## BiPTa2O4S4 (space group Cm, no. 8), nanosheet, 1 ML
PBE+D3(BJ) results
average nearest-neighbor distance ⟨d_NN⟩: 2.068 Å
z_max − z_min of the atomic positions: 2.769 Å
lattice constant a: 6.666 Å
unit-cell edge length b: 12.93 Å